First-principles data

Compound & Symmetry & Case & Functional & Surface energy [J/m2] \\
\hline
YRuO4 & P21/c & (001) surface, ending in O over Y & DFT-r2SCAN & 1.24 \\
(102̄)-oriented SrP₇ surface & P2₁/c, No. 14 & Sr termination above P & DFT-r2SCAN & 0.36 \\
CaCd2P2 & P-3m1 & (10-10) surface, ending in half a plane of Ca over CdP & DFT-r2SCAN & 0.79 \\
(130)-oriented CsDyZnSe₃ surface & Cmcm, No. 63 & Zn termination above Cs & r2SCAN+rVV10 & 0.44 \\
SrSn3 & R-3m & (0001) surface, ending in Sr over 3 Sn & DFT-r2SCAN & 0.34 \\
(010)-oriented Sb₂Te₂S surface & Pnma, No. 62 & Sb₂Te₂S termination above Sb₂Te₂S & r2SCAN+rVV10 & 0.30 \\
(100)-oriented SrBiS₂F surface & P4/nmm, No. 129 & SrBiS₂F termination above SrBiS₂F & r2SCAN+rVV10 & 0.72 \\
Rb2ZrF6 & P-3m1 & (0001) surface, ending in Rb over 3 F & DFT-r2SCAN & 0.21 \\
(111)-oriented calcium orthostannate surface & Pbam, No. 55 & 2 O termination above CaO & DFT-r2SCAN & 1.13 \\
(011)-oriented SrRh₂O₄ surface & Pmmn, No. 59 & a half-occupied layer of Rh termination above 2 O and Sr & DFT-r2SCAN & 1.54 \\
B-Nb2O5 & C2/c & (001) surface, ending in O over O & DFT-r2SCAN & 0.88 \\
(100)-oriented L10 PdZn surface & P4/mmm, No. 123 & a half-occupied layer of Zn termination above Pd & DFT-r2SCAN & 1.65 \\
(011)-oriented Sr₃Ge₂B₆O₁₆ surface & P1̄, No. 2 & O termination above SrO & DFT-r2SCAN & 0.71 \\
(100)-oriented TmPtSi surface & Pnma, No. 62 & a half-occupied layer of Tm termination above Si, Pt, Pt, Si and 2 Tm & DFT-r2SCAN & 1.75 \\
(111)-oriented L21 ScPd₂Al surface & - & a half-occupied layer of Al termination above Pd & DFT-r2SCAN & 1.73 \\
TlTmSe2 & R-3m & (10-14) surface, ending in Se over TlTm & r2SCAN+rVV10 & 0.52 \\
(001)-oriented monoclinic zinc diarsenide surface & - & ZnAs termination above ZnAs and 2 As & DFT-r2SCAN & 0.59 \\
(0001)-oriented glaserite-type K₃YV₂O₈ surface & - & a half-occupied layer of K termination above O & DFT-r2SCAN & 0.40 \\
(101)-oriented magnesium hydroxyfluoride surface & Pnma, No. 62 & H termination above F & DFT-r2SCAN & 0.60 \\
(010)-oriented γ-selenium(IV) oxide surface & Pmc2₁, No. 26 & a half-occupied layer of O termination above Se (out of SeO), O (out of SeO), O, a half-occupied layer of O and Se & r2SCAN+rVV10 & 0.57 \\
(101̄)-oriented MoMn₂P₁₂ surface & C2/c, No. 15 & P termination above 3 P & DFT-r2SCAN & 1.18 \\
(101̄1)-oriented NaBaPdH₃ surface & P6₃/mmc, No. 194 & a half-occupied layer of Na termination above BaH & DFT-r2SCAN & 0.61 \\
(001)-oriented BaRh₂(P₂O₇)₂ surface & P1̄, No. 2 & O termination above O & DFT-r2SCAN & 0.85 \\
(001)-oriented sillimanite-type lithium zinc fluorosulfate surface & - & 2 O termination above Zn & DFT-r2SCAN & 0.38 \\